Relaxed structures from a DFT study of a Si dangling bond (backed by three Si) near the interface of HfO2 on Si(001)

They can include metastable forms and reference structures, such as a clean host or a free molecule. Learned potentials proposed many of the starting structures, and made any amorphous part.

A reaction's end (H5Hf39O90Si104, charge -1), relaxed in r2SCAN:
238
Lattice="10.8885 0 0 0 10.8885 0 -0.3885 -0.5417 31.6355" pbc="T T T"
O 1.338 9.357 0.154
O 1.194 4.156 0.278
Si 7.646 8.392 0.386
Si 0.163 10.482 0.393
Si 5.377 10.728 0.433
Si 2.403 3.075 0.547
Si 10.866 5.195 0.647
Si 7.453 3.185 0.737
Si 5.835 4.978 0.719
Si 2.401 8.227 0.683
Si 1.233 1.317 1.677
Si 9.334 9.483 1.696
Si 6.546 1.347 1.852
Si 9.307 4.034 1.929
Si 3.979 4.111 1.924
Si 6.699 6.802 1.893
Si 3.936 9.512 1.872
Si 1.143 6.755 1.961
Si 8.023 -0.012 3.114
Si 10.729 2.609 3.147
Si 2.555 0.022 3.172
Si 5.285 8.133 3.224
Si 10.635 8.159 3.201
Si 5.223 2.669 3.285
Si 2.59 5.45 3.266
Si 8.053 5.481 3.296
Si 9.36 1.311 4.546
Si 1.195 4.024 4.529
Si 1.162 9.531 4.519
Si 6.668 9.524 4.525
Si 3.876 1.325 4.626
Si 6.631 4.074 4.576
Si 3.914 6.814 4.62
Si 9.386 6.814 4.655
Si 5.293 -0.033 5.918
Si 10.706 -0.029 5.926
Si 8.008 2.698 5.908
Si 10.761 5.408 5.928
Si 2.523 8.177 5.919
Si 7.988 8.179 5.945
Si 2.527 2.704 5.953
Si 5.271 5.427 5.953
Si 1.166 1.341 7.293
Si 6.642 1.34 7.288
Si 3.903 4.065 7.313
Si 9.37 4.061 7.269
Si 1.205 6.785 7.306
Si 6.635 6.806 7.292
Si 3.912 9.511 7.274
Si 9.351 9.516 7.314
Si 2.553 -0.014 8.622
Si 8.015 5.438 8.615
Si 5.256 8.148 8.646
Si 7.994 -0.01 8.677
Si 5.277 2.697 8.658
Si 10.713 2.712 8.651
Si 2.558 5.431 8.686
Si 10.706 8.138 8.658
Si 3.892 1.331 10.011
Si 9.359 1.372 10.025
Si 1.181 4.057 10.036
Si 6.658 4.094 9.977
Si 3.932 6.79 10.041
Si 9.357 6.763 10.026
Si 1.199 9.516 9.982
Si 6.607 9.503 10.018
Si -0.135 0.007 11.344
Si 5.241 -0.021 11.381
Si 2.543 2.686 11.392
Si 8.016 2.776 11.361
Si 5.304 5.409 11.379
Si 10.72 5.414 11.412
Si 7.95 8.102 11.359
Si 2.54 8.161 11.355
Si 6.597 1.438 12.642
Si 9.347 9.51 12.594
Si 3.936 4.04 12.726
Si 1.234 6.778 12.734
Si 1.183 1.352 12.796
Si 9.367 4.079 12.823
Si 6.627 6.742 12.802
Si 3.863 9.503 12.756
Si 8.018 0.078 13.838
Si 10.69 8.169 13.966
Si 5.279 2.712 14.137
Si 2.64 5.412 14.1
Si 5.176 8.083 14.094
Si 2.544 -0.008 14.168
Si -0.155 2.713 14.201
Si 8.007 5.414 14.231
Si 6.599 9.624 15.068
Si 9.348 1.211 15.386
Si 1.149 9.433 15.405
Si 1.286 4.11 15.527
Si 9.45 6.85 15.459
Si 3.945 1.329 15.56
Si 6.633 4.013 15.608
Si 3.943 6.711 15.626
Si 8.001 8.435 16.399
Si 2.02 7.635 16.627
Si 5.536 0.005 16.73
Si 0.338 5.912 16.729
Si 7.73 2.256 16.762
Si 10.415 10.431 16.773
Si 2.907 2.99 16.897
Si 5.176 5.201 17.091
O 8.828 9.736 17.12
O 6.615 1.127 17.3
O 6.899 7.689 17.3
O 4.042 4.038 17.557
H -0.058 9.323 17.904
O 10.508 0.668 18.022
H 8.364 2.841 17.972
H 2.219 8.101 18.017
O 4.995 9.912 17.955
O -0.005 5.448 18.242
O 2.391 2.355 18.32
O 5.754 5.75 18.53
Hf 5.969 8.012 19.038
Hf 9.3 10.155 19.258
Hf 0.981 1.408 19.428
O 7.744 8.945 19.426
O 1.671 10.322 19.525
O 3.9 7.886 19.58
Hf 3.669 10.002 19.683
O 10.613 2.877 19.847
O 8.115 0.84 19.877
O 4.333 1.05 19.938
O 8.56 6.15 19.856
O 5.968 3.002 20.013
Hf 10.111 4.877 19.971
Hf 3.933 3.154 20.19
Hf 6.817 4.947 20.416
O 10.105 8.716 20.393
O 2.479 4.559 20.484
O 8.496 3.766 20.622
O 5.489 9.714 20.603
Hf 6.271 0.874 20.742
O 6.491 7.118 20.747
O 10.511 0.371 20.786
O 4.811 5.05 21.048
O 2.097 1.976 21.074
Hf 3.333 6.613 21.132
Hf 8.349 7.84 21.179
Hf 9.216 1.999 21.344
Hf 0.86 9.594 21.487
O 0.343 5.291 21.55
O 1.528 7.653 21.595
O 2.953 10.075 21.623
O 7.588 9.897 21.918
O 7.317 1.933 22.153
O 4.071 2.869 22.238
Hf 1.646 3.803 22.262
O 4.411 7.665 22.332
O 9.143 6.363 22.431
O 6.905 4.956 22.477
O 5.254 0.465 22.636
O -0.24 2.824 22.571
Hf 3.206 0.884 22.722
Hf 5.682 9.118 22.75
O 3.039 5.419 22.934
O 10.213 8.76 22.93
Hf 0.166 6.78 23.007
Hf 5.028 4.516 23.206
O 1.089 -0.235 23.266
O 7.402 7.96 23.259
O 9.211 0.765 23.409
O 2.041 2.265 23.679
Hf 8.615 9.752 23.723
Hf 7.829 6.007 24.011
Hf 0.209 1.483 24.081
Hf 6.791 1.488 24.06
O 0.863 5.046 24.064
O 6.053 3.262 24.378
O 1.656 7.721 24.36
O 3.31 -0.255 24.482
O 5.717 5.989 24.512
O 6.648 10.362 24.467
O 4.959 8.583 24.755
Hf 2.626 5.972 24.942
O 9.937 6.657 24.851
O 3.677 4.217 25.097
O 8.55 4.422 25.208
Hf 1.665 9.582 25.249
O 0.25 2.859 25.544
O 5.112 1.364 25.566
O 8.848 9.612 25.716
O 0.727 0.399 25.798
O 7.989 1.509 25.761
Hf 10.515 4.803 25.764
O 7.645 7.032 25.851
Hf 4.806 10.288 25.868
Hf 5.666 7.253 26.093
Hf 4.357 2.98 26.434
O 1.413 5.638 26.546
O 3.658 6.815 26.497
Hf 9.405 7.769 26.569
O 0.345 8.71 26.731
Hf 7.781 3.286 26.818
O 3.066 9.482 26.772
O 5.921 4.18 26.897
O 6.229 9.2 27.054
Hf 8.003 -0.131 27.304
Hf 0.466 1.823 27.358
O 2.489 2.691 27.36
O 9.757 3.372 27.353
O 9.894 5.989 27.513
O 4.494 0.341 27.923
O 9.816 0.488 27.866
O 7.092 1.708 28.013
Hf 2.313 6.651 28.109
O 6.104 6.734 28.119
O 8.893 8.89 28.223
O 1.433 0.216 28.551
O 7.818 4.33 28.734
O 3.658 5.287 28.696
Hf -0.071 9.714 28.683
O 4.721 2.954 28.779
Hf 3.125 9.925 28.77
Hf 5.849 4.888 28.875
Hf 10.061 4.617 29.015
O 1.649 8.454 28.99
O 0.508 2.969 29.099
O 6.941 -0.435 29.189
Hf 2.481 3.621 29.169
O 1.182 5.361 29.188
Hf 6.382 8.486 29.172
Hf 5.633 1.169 29.273
O 4.406 8.484 29.275
O 7.5 7.367 30.497
O 10.209 10.238 30.514
O 4.457 0.006 30.667
O 2.767 2.426 30.747
O 5.372 4.871 30.799
H 7.278 2.302 30.895
O 9.76 5.114 30.915
H 2.663 7.003 31.165
O 6.107 9.037 31.596

A reaction's end (H5Hf39O90Si104, charge -1), relaxed in r2SCAN:
238
Lattice="10.8885 0 0 0 10.8885 0 -0.3885 -0.5417 31.6355" pbc="T T T"
O 1.345 9.343 0.153
O 1.204 4.144 0.271
Si 7.648 8.376 0.376
Si 0.17 10.467 0.397
Si 5.38 10.716 0.434
Si 2.41 3.06 0.541
Si 10.875 5.18 0.649
Si 7.462 3.169 0.734
Si 5.841 4.962 0.719
Si 2.408 8.213 0.682
Si 1.243 1.301 1.677
Si 9.339 9.463 1.692
Si 6.557 1.33 1.852
Si 9.317 4.014 1.928
Si 3.988 4.089 1.921
Si 6.709 6.784 1.89
Si 3.945 9.494 1.874
Si 1.154 6.738 1.962
Si 8.033 -0.032 3.113
Si 10.739 2.591 3.148
Si 2.565 0.004 3.174
Si 5.297 8.114 3.224
Si 10.643 8.14 3.2
Si 5.233 2.649 3.286
Si 2.601 5.429 3.265
Si 8.064 5.462 3.295
Si 9.373 1.289 4.546
Si 1.209 4.003 4.53
Si 1.171 9.511 4.521
Si 6.682 9.502 4.528
Si 3.89 1.303 4.628
Si 6.643 4.053 4.577
Si 3.928 6.79 4.618
Si 9.399 6.792 4.655
Si 5.307 -0.056 5.92
Si 10.717 -0.05 5.93
Si 8.021 2.675 5.908
Si 10.776 5.386 5.928
Si 2.535 8.152 5.916
Si 8.004 8.157 5.948
Si 2.542 2.683 5.956
Si 5.285 5.405 5.956
Si 1.182 1.318 7.295
Si 6.658 1.315 7.291
Si 3.919 4.042 7.318
Si 9.387 4.037 7.269
Si 1.222 6.759 7.308
Si 6.651 6.783 7.294
Si 3.926 9.482 7.272
Si 9.368 9.492 7.322
Si 2.569 -0.042 8.62
Si 8.035 5.415 8.615
Si 5.27 8.121 8.648
Si 8.006 -0.037 8.685
Si 5.295 2.672 8.662
Si 10.73 2.69 8.654
Si 2.576 5.406 8.695
Si 10.731 8.116 8.664
Si 3.905 1.3 10.008
Si 9.382 1.341 10.025
Si 1.199 4.03 10.046
Si 6.68 4.07 9.977
Si 9.377 6.742 10.025
Si 3.954 6.763 10.049
Si 1.23 9.488 9.995
Si 6.615 9.475 10.026
Si -0.112 -0.021 11.349
Si 5.239 -0.054 11.389
Si 2.564 2.649 11.396
Si 8.039 2.745 11.356
Si -0.14 5.406 11.415
Si 5.33 5.378 11.383
Si 2.578 8.138 11.375
Si 7.966 8.074 11.358
Si 6.599 1.414 12.628
Si 9.375 9.473 12.592
Si 3.954 4.008 12.72
Si 1.264 6.762 12.747
Si 1.217 1.303 12.812
Si 9.39 4.059 12.806
Si 6.655 6.713 12.809
Si 3.89 9.472 12.805
Si 8.011 0.033 13.805
Si -0.162 8.155 13.982
Si 5.289 2.679 14.136
Si 2.689 5.405 14.095
Si 5.229 8.05 14.133
Si 2.535 -0.07 14.232
Si -0.09 2.732 14.174
Si 8.039 5.38 14.229
Si 6.687 9.574 15.126
Si 9.281 1.31 15.289
Si 9.537 6.766 15.443
Si 1.348 4.105 15.52
Si 1.178 9.327 15.506
Si 3.975 1.284 15.573
Si 6.62 4.011 15.601
Si 3.907 6.734 15.635
Si 8.13 8.344 16.408
Si 10.357 10.583 16.552
Si 5.579 -0.031 16.742
Si 0.475 5.928 16.737
Si 7.713 2.276 16.768
Si 2.929 2.959 16.891
Si 2.148 7.687 16.901
Si 5.151 5.205 17.074
O 9.118 9.551 17.18
O 6.668 1.09 17.313
O 7.002 7.65 17.317
O 4.05 4.011 17.58
O 10.588 0.42 18.027
H 8.408 2.817 17.963
O 5.048 9.886 17.979
O 0.005 5.352 18.191
H 0.197 8.05 18.25
O 2.362 2.337 18.304
H 10.401 7.81 18.426
O 5.748 5.756 18.512
Hf 5.962 8.003 18.988
Hf 9.207 10.24 19.306
Hf 0.978 1.401 19.449
O 7.698 8.985 19.409
O 3.905 7.886 19.59
O 1.638 10.299 19.575
Hf 3.646 9.974 19.676
O 10.566 2.847 19.791
O 8.062 0.893 19.875
O 4.299 1.055 19.922
Hf 10.113 4.872 19.929
O 8.583 6.178 19.851
O 5.944 3.014 20.016
Hf 3.909 3.167 20.164
Hf 6.801 4.965 20.401
O 10.034 8.807 20.439
O 2.453 4.565 20.476
O 8.48 3.788 20.602
O 5.456 9.737 20.626
O 6.478 7.124 20.712
O 10.467 0.411 20.788
Hf 6.214 0.896 20.76
O 4.79 5.064 21.028
O 2.064 1.98 21.067
Hf 3.315 6.624 21.121
Hf 8.314 7.853 21.176
Hf 9.189 2.036 21.355
O 0.314 5.3 21.534
Hf 0.842 9.61 21.499
O 1.495 7.668 21.584
O 2.951 10.077 21.633
O 7.574 9.919 21.911
O 7.294 1.956 22.16
O 4.034 2.889 22.218
Hf 1.634 3.826 22.264
O 4.401 7.662 22.329
O 9.12 6.397 22.436
O 6.885 4.976 22.464
O 5.228 0.496 22.645
O -0.26 2.847 22.561
Hf 3.179 0.895 22.724
Hf 5.651 9.135 22.748
O 3.018 5.434 22.926
Hf 0.144 6.791 23.003
O 10.213 8.782 22.972
Hf 5.007 4.532 23.191
O 7.37 7.976 23.244
O 1.085 -0.197 23.254
O 9.191 0.783 23.417
O 2.019 2.288 23.673
Hf 8.595 9.767 23.723
Hf 7.809 6.02 24.01
Hf 0.189 1.504 24.08
Hf 6.774 1.503 24.068
O 0.845 5.061 24.056
O 6.013 3.271 24.364
O 1.646 7.738 24.354
O 3.292 -0.231 24.489
O 5.7 5.999 24.508
O 6.624 10.374 24.46
O 4.932 8.595 24.756
Hf 2.609 5.989 24.939
O 9.922 6.664 24.851
O 3.656 4.235 25.09
O 8.529 4.432 25.208
Hf 1.647 9.594 25.25
O 0.236 2.875 25.543
O 5.105 1.375 25.582
O 8.822 9.626 25.718
O 0.704 0.413 25.79
O 7.971 1.523 25.768
Hf 10.497 4.818 25.765
O 7.628 7.051 25.841
Hf 4.788 10.299 25.874
Hf 5.649 7.265 26.09
Hf 4.345 3 26.426
O 1.397 5.656 26.542
O 3.644 6.823 26.497
Hf 9.388 7.783 26.566
O 0.327 8.726 26.723
Hf 7.773 3.296 26.83
O 3.046 9.492 26.772
O 5.914 4.191 26.893
O 6.21 9.207 27.053
Hf 7.989 -0.121 27.31
Hf 0.454 1.833 27.357
O 2.477 2.701 27.356
O 9.749 3.386 27.354
O 9.877 6.002 27.513
O 4.48 0.341 27.93
O 9.803 0.5 27.869
O 7.084 1.717 28.025
Hf 2.305 6.659 28.111
O 6.091 6.741 28.113
O 8.88 8.901 28.223
O 1.42 0.223 28.545
O 7.808 4.34 28.738
O 3.649 5.291 28.695
Hf -0.085 9.723 28.681
O 4.71 2.96 28.769
Hf 3.11 9.929 28.773
Hf 5.837 4.896 28.876
Hf 10.054 4.628 29.017
O 1.632 8.46 28.984
O 0.499 2.976 29.098
O 6.925 -0.432 29.188
Hf 2.473 3.623 29.169
O 1.172 5.367 29.183
Hf 6.365 8.488 29.174
Hf 5.618 1.175 29.278
O 4.386 8.48 29.268
O 7.491 7.356 30.483
O 10.212 10.231 30.519
O 4.454 -0.001 30.671
O 2.768 2.414 30.735
O 5.367 4.859 30.8
H 7.283 2.286 30.891
O 9.763 5.106 30.922
H 2.668 6.993 31.16
O 6.105 9.022 31.585

A reaction's end (H5Hf39O90Si104, charge -1), relaxed in r2SCAN:
238
Lattice="10.8885 0 0 0 10.8885 0 -0.3885 -0.5417 31.6355" pbc="T T T"
O 1.343 9.352 0.153
O 1.196 4.148 0.276
Si 7.649 8.386 0.386
Si 0.169 10.478 0.392
Si 5.378 10.72 0.433
Si 2.411 3.074 0.541
Si 10.874 5.191 0.648
Si 7.456 3.181 0.734
Si 5.837 4.975 0.719
Si 2.405 8.222 0.684
Si 1.24 1.315 1.673
Si 9.338 9.48 1.693
Si 6.548 1.343 1.849
Si 9.31 4.03 1.926
Si 3.982 4.108 1.924
Si 6.702 6.797 1.893
Si 3.939 9.507 1.874
Si 1.148 6.751 1.962
Si 8.025 -0.016 3.111
Si 10.733 2.606 3.143
Si 2.557 0.019 3.171
Si 5.289 8.129 3.225
Si 10.638 8.155 3.2
Si 5.225 2.664 3.284
Si 2.594 5.446 3.267
Si 8.056 5.476 3.295
Si 9.363 1.309 4.542
Si 1.198 4.02 4.528
Si 1.163 9.528 4.519
Si 6.673 9.52 4.526
Si 3.879 1.32 4.625
Si 6.633 4.07 4.576
Si 3.917 6.811 4.619
Si 9.389 6.81 4.653
Si 5.296 -0.037 5.917
Si 10.705 -0.031 5.925
Si 8.01 2.694 5.906
Si 10.764 5.404 5.927
Si 2.524 8.174 5.919
Si 7.992 8.174 5.945
Si 2.531 2.7 5.952
Si 5.272 5.424 5.952
Si 1.166 1.339 7.29
Si 6.644 1.337 7.288
Si 3.904 4.063 7.312
Si 9.372 4.058 7.268
Si 1.207 6.781 7.305
Si 6.636 6.802 7.291
Si 3.914 9.508 7.272
Si 9.355 9.511 7.316
Si 2.555 -0.014 8.618
Si 8.016 5.435 8.614
Si 5.255 8.142 8.645
Si 7.991 -0.019 8.677
Si 5.283 2.699 8.657
Si 10.713 2.708 8.651
Si 2.556 5.424 8.687
Si 10.714 8.136 8.661
Si 3.886 1.34 10.002
Si 9.362 1.36 10.019
Si 1.172 4.057 10.041
Si 6.667 4.089 9.982
Si 3.937 6.778 10.037
Si 9.354 6.765 10.022
Si 1.213 9.511 9.986
Si 6.598 9.501 10.022
Si -0.131 0.001 11.341
Si 5.228 -0.011 11.373
Si 2.542 2.691 11.393
Si 8.025 2.759 11.361
Si 5.309 5.403 11.381
Si 10.705 5.417 11.416
Si 7.943 8.095 11.359
Si 2.557 8.152 11.358
Si 6.577 1.446 12.638
Si 9.35 9.503 12.587
Si 3.943 4.033 12.729
Si 1.232 6.777 12.725
Si 1.19 1.342 12.794
Si 9.353 4.077 12.832
Si 6.637 6.727 12.81
Si 3.879 9.5 12.758
Si 7.994 0.066 13.812
Si 10.669 8.144 13.962
Si 2.661 5.439 14.083
Si 5.221 8.106 14.097
Si 2.528 -0.04 14.167
Si -0.107 2.748 14.196
Si 5.292 2.729 14.159
Si 7.936 5.34 14.262
Si 6.692 9.591 15.137
Si 9.215 1.367 15.316
Si 9.461 6.744 15.417
Si 1.087 9.442 15.42
Si 3.975 1.265 15.517
Si 1.376 4.108 15.54
Si 3.938 6.766 15.595
Si 6.435 4.122 15.727
Si 8.114 8.339 16.426
Si 10.296 -0.261 16.55
Si 1.997 7.657 16.627
Si 5.562 -0.022 16.74
Si 0.367 5.885 16.719
Si 7.616 2.353 16.768
Si 2.95 2.861 16.895
O 9.162 9.496 17.195
O 6.627 1.113 17.321
O 6.974 7.688 17.34
Si 4.765 5.313 17.404
O 4.149 3.715 17.722
O 10.57 0.418 18.03
H 8.353 2.85 17.962
H 2.215 8.105 18.022
O 5.008 9.898 17.967
H 3.497 5.862 18.097
O 2.256 2.183 18.203
O -0.001 5.432 18.23
O 5.83 5.759 18.611
Hf 5.993 7.995 19.054
Hf 9.224 10.223 19.306
O 7.728 8.972 19.431
Hf 0.972 1.365 19.468
O 3.925 7.917 19.6
O 1.664 10.266 19.556
Hf 3.678 9.998 19.689
O 10.576 2.833 19.799
O 8.082 0.892 19.89
O 4.326 1.068 19.93
O 8.594 6.164 19.865
Hf 10.123 4.856 19.957
O 5.988 3.003 20.079
Hf 3.953 3.159 20.16
O 10.132 8.736 20.288
Hf 6.833 4.971 20.433
O 2.477 4.523 20.48
O 8.505 3.78 20.646
O 5.491 9.742 20.626
O 10.471 0.361 20.802
Hf 6.246 0.913 20.773
O 6.533 7.155 20.801
O 4.811 5.056 21.045
O 2.089 1.952 21.064
Hf 3.334 6.596 21.1
Hf 8.415 7.845 21.186
Hf 9.21 2.016 21.375
O 0.351 5.261 21.541
Hf 0.862 9.56 21.471
O 1.519 7.628 21.575
O 2.952 10.071 21.636
O 7.632 9.88 21.899
O 7.321 1.943 22.191
O 4.045 2.876 22.235
Hf 1.673 3.785 22.271
O 4.403 7.651 22.318
O 9.14 6.32 22.432
O 6.894 4.937 22.5
O 5.258 0.472 22.65
O -0.22 2.811 22.566
Hf 3.22 0.87 22.725
Hf 5.707 9.078 22.722
O 10.161 8.705 22.829
O 3.033 5.425 22.921
Hf 0.163 6.745 22.996
Hf 5.013 4.514 23.205
O 1.05 -0.291 23.286
O 7.423 7.952 23.276
O 9.216 0.765 23.419
O 2.043 2.234 23.679
Hf 8.621 9.747 23.72
Hf 7.83 5.995 24.016
Hf 0.212 1.461 24.086
Hf 6.793 1.481 24.09
O 0.868 5.029 24.061
O 1.637 7.719 24.343
O 5.986 3.239 24.408
O 6.675 10.351 24.442
O 3.306 -0.258 24.485
O 5.716 5.981 24.516
O 4.973 8.576 24.743
O 9.942 6.647 24.846
Hf 2.624 5.983 24.934
O 3.658 4.225 25.082
O 8.552 4.406 25.214
Hf 1.665 9.574 25.248
O 0.251 2.847 25.54
O 5.133 1.329 25.59
O 8.866 9.603 25.713
O 0.74 0.393 25.805
O 7.997 1.505 25.776
Hf 10.522 4.793 25.763
O 7.653 7.016 25.86
Hf 4.801 10.264 25.872
Hf 5.676 7.246 26.091
Hf 4.389 2.988 26.394
O 1.418 5.644 26.54
O 3.663 6.819 26.487
Hf 9.413 7.759 26.569
O 0.355 8.699 26.731
Hf 7.803 3.282 26.846
O 3.07 9.473 26.777
O 5.941 4.18 26.897
O 6.237 9.191 27.049
Hf 8.015 -0.139 27.309
O 2.516 2.685 27.341
Hf 0.487 1.817 27.358
O 9.779 3.37 27.361
O 9.905 5.981 27.515
O 4.505 0.32 27.933
O 9.829 0.484 27.864
O 7.109 1.7 28.028
Hf 2.328 6.653 28.105
O 6.113 6.727 28.117
O 8.904 8.885 28.221
O 1.444 0.21 28.554
O 7.831 4.324 28.743
O 3.677 5.285 28.68
Hf -0.061 9.709 28.683
O 4.737 2.947 28.774
Hf 3.133 9.918 28.781
Hf 5.859 4.884 28.879
Hf 10.095 4.615 29.019
O 1.654 8.448 28.993
O 0.538 2.965 29.095
O 6.949 -0.447 29.188
Hf 2.514 3.612 29.152
O 1.204 5.356 29.183
Hf 6.383 8.476 29.173
Hf 5.639 1.16 29.274
O 4.406 8.463 29.27
O 7.5 7.359 30.497
O 10.216 10.234 30.512
O 4.455 -0.009 30.663
O 2.783 2.429 30.744
O 5.369 4.867 30.799
H 7.281 2.299 30.892
O 9.775 5.116 30.914
H 2.669 6.999 31.167
O 6.108 9.029 31.594

A reaction's end (H5Hf39O90Si104, charge -1), relaxed in r2SCAN:
238
Lattice="10.8885 0 0 0 10.8885 0 -0.3885 -0.5417 31.6355" pbc="T T T"
O 1.349 9.356 0.157
O 1.2 4.154 0.275
Si 7.652 8.39 0.386
Si 0.17 10.478 0.396
Si 5.385 10.727 0.437
Si 2.409 3.073 0.546
Si 10.873 5.192 0.647
Si 7.461 3.182 0.739
Si 5.842 4.975 0.72
Si 2.41 8.226 0.688
Si 1.24 1.315 1.679
Si 9.341 9.48 1.698
Si 6.555 1.345 1.857
Si 9.315 4.032 1.932
Si 3.986 4.107 1.924
Si 6.706 6.799 1.894
Si 3.945 9.51 1.878
Si 1.15 6.752 1.963
Si 8.031 -0.014 3.119
Si 2.563 0.021 3.177
Si 10.738 2.608 3.151
Si 5.295 8.131 3.23
Si 10.643 8.156 3.204
Si 5.231 2.666 3.289
Si 2.598 5.447 3.269
Si 8.061 5.479 3.299
Si 1.205 4.022 4.534
Si 1.169 9.529 4.524
Si 6.679 9.521 4.533
Si 3.885 1.322 4.631
Si 9.369 1.309 4.551
Si 6.639 4.072 4.581
Si 3.923 6.81 4.624
Si 9.395 6.811 4.659
Si 5.303 -0.036 5.925
Si 10.714 -0.03 5.933
Si 8.017 2.696 5.913
Si 10.771 5.406 5.933
Si 2.53 8.174 5.922
Si 2.539 2.703 5.961
Si 5.281 5.425 5.96
Si 8.001 8.176 5.953
Si 1.176 1.339 7.3
Si 6.652 1.338 7.297
Si 3.914 4.064 7.324
Si 9.381 4.06 7.274
Si 1.215 6.782 7.314
Si 6.646 6.804 7.299
Si 3.92 9.506 7.278
Si 9.365 9.512 7.326
Si 2.563 -0.018 8.628
Si 8.028 5.437 8.623
Si 8.002 -0.016 8.686
Si 5.289 2.695 8.67
Si 10.724 2.713 8.657
Si 2.57 5.43 8.698
Si 5.263 8.144 8.651
Si 10.725 8.138 8.674
Si 3.896 1.328 10.017
Si 9.375 1.364 10.026
Si 1.191 4.057 10.048
Si 6.672 4.095 9.988
Si 9.366 6.766 10.036
Si 1.226 9.512 10.004
Si 6.607 9.5 10.027
Si 3.947 6.787 10.053
Si -0.119 0.008 11.352
Si 5.235 -0.028 11.391
Si 2.555 2.684 11.403
Si 8.033 2.766 11.36
Si 5.318 5.405 11.394
Si 10.74 5.428 11.422
Si 7.949 8.1 11.367
Si 2.576 8.162 11.384
Si 6.591 1.439 12.634
Si 9.361 9.504 12.588
Si 3.943 4.04 12.738
Si 1.207 1.34 12.814
Si 9.383 4.077 12.812
Si 6.635 6.742 12.825
Si 1.259 6.784 12.752
Si 3.894 9.497 12.811
Si 8.002 0.059 13.811
Si 10.713 8.182 13.967
Si 5.283 2.706 14.143
Si 2.676 5.437 14.12
Si 2.541 -0.028 14.214
Si -0.1 2.757 14.194
Si 8.022 5.396 14.225
Si 5.216 8.081 14.168
Si 6.694 9.603 15.15
Si 9.259 1.335 15.304
Si 9.515 6.791 15.418
Si 1.33 4.142 15.547
Si 1.165 9.382 15.459
Si 3.971 1.313 15.579
Si 6.602 4.047 15.612
Si 3.865 6.782 15.68
Si 8.139 8.355 16.42
Si 10.366 -0.28 16.54
Si 0.427 5.982 16.742
Si 5.577 -0.002 16.752
Si 7.698 2.313 16.782
Si 2.924 2.983 16.905
Si 2.074 7.77 16.894
Si 5.136 5.242 17.098
O 9.197 9.505 17.194
O 6.656 1.126 17.328
O 7.014 7.663 17.331
O 4.044 4.036 17.595
O 10.609 0.441 18.014
H 8.398 2.855 17.974
O 5.058 9.904 17.981
O -0.06 5.403 18.189
O 2.384 2.333 18.318
O 5.753 5.773 18.534
Hf 5.995 8.009 19.024
H 2.023 6.821 19.119
Hf 9.25 10.228 19.288
H 1.856 6.151 19.435
O 7.734 8.988 19.419
Hf 0.998 1.393 19.457
O 3.949 7.897 19.598
O 1.659 10.298 19.561
Hf 3.662 9.962 19.664
O 10.582 2.839 19.797
O 8.087 0.884 19.87
O 4.329 1.038 19.933
Hf 10.105 4.861 19.939
O 8.573 6.161 19.85
O 5.972 3.01 20.016
Hf 3.944 3.126 20.177
O 10.126 8.739 20.297
Hf 6.813 4.963 20.418
O 2.467 4.47 20.511
O 8.491 3.776 20.624
O 5.482 9.723 20.617
O 10.477 0.379 20.782
Hf 6.248 0.863 20.76
O 6.519 7.142 20.756
O 4.796 5.056 21.032
O 2.078 1.923 21.088
Hf 3.317 6.597 21.116
Hf 8.391 7.849 21.168
Hf 9.2 2.014 21.358
O 0.345 5.284 21.522
Hf 0.859 9.578 21.473
O 1.517 7.658 21.632
O 2.956 10.059 21.624
O 7.599 9.905 21.897
O 7.304 1.936 22.163
O 4.067 2.852 22.232
Hf 1.645 3.786 22.278
O 4.399 7.652 22.32
O 9.129 6.336 22.421
O 6.886 4.947 22.475
O 5.25 0.456 22.646
O -0.241 2.817 22.564
Hf 3.207 0.86 22.722
Hf 5.68 9.09 22.727
O 10.151 8.725 22.842
O 3.03 5.414 22.926
Hf 0.15 6.76 22.995
Hf 5.013 4.508 23.201
O 1.056 -0.276 23.276
O 7.404 7.96 23.25
O 9.203 0.765 23.406
O 2.035 2.237 23.679
Hf 8.602 9.75 23.714
Hf 7.819 6.004 24.004
Hf 0.202 1.463 24.082
Hf 6.781 1.484 24.069
O 0.853 5.033 24.053
O 6.024 3.255 24.387
O 1.629 7.714 24.365
O 3.297 -0.266 24.484
O 5.708 5.983 24.507
O 6.655 10.354 24.459
O 4.957 8.576 24.747
O 9.928 6.651 24.842
Hf 2.615 5.973 24.935
O 3.66 4.214 25.086
O 8.539 4.417 25.202
Hf 1.658 9.571 25.254
O 0.239 2.848 25.536
O 5.108 1.348 25.567
O 8.86 9.608 25.706
O 0.723 0.392 25.799
O 7.985 1.507 25.761
Hf 10.506 4.794 25.758
O 7.639 7.029 25.844
Hf 4.799 10.275 25.866
Hf 5.661 7.246 26.089
Hf 4.358 2.979 26.418
O 1.404 5.631 26.537
O 3.651 6.809 26.489
Hf 9.4 7.763 26.564
O 0.343 8.698 26.737
Hf 7.778 3.285 26.822
O 3.065 9.471 26.775
O 5.917 4.181 26.893
O 6.228 9.195 27.047
Hf 8.001 -0.134 27.297
O 9.755 3.369 27.349
Hf 0.465 1.818 27.356
O 2.489 2.687 27.351
O 9.888 5.982 27.507
O 4.491 0.333 27.924
O 9.813 0.483 27.864
O 7.089 1.705 28.01
Hf 2.305 6.647 28.103
O 6.101 6.731 28.116
O 8.886 8.885 28.217
O 1.43 0.209 28.548
O 7.814 4.327 28.732
O 3.654 5.286 28.692
Hf -0.074 9.709 28.683
O 4.718 2.951 28.771
Hf 3.124 9.917 28.773
Hf 5.842 4.886 28.874
Hf 10.061 4.612 29.013
O 1.648 8.447 28.991
O 0.508 2.964 29.094
O 6.941 -0.438 29.181
Hf 2.482 3.615 29.163
O 1.177 5.356 29.18
Hf 6.387 8.482 29.171
Hf 5.628 1.164 29.27
O 4.411 8.484 29.277
O 7.503 7.365 30.496
O 10.212 10.228 30.515
O 4.463 0.006 30.671
O 2.77 2.424 30.742
O 5.374 4.865 30.799
H 7.285 2.298 30.897
O 9.765 5.108 30.914
H 2.673 7.003 31.169
O 6.114 9.036 31.595
